According to SevenNet-l3i5 (machine-learned potential), Sc4Cu4PO7 (space group P-3m1) (far pair) has an interaction energy of the pair (negative for attraction) of 0.480 eV.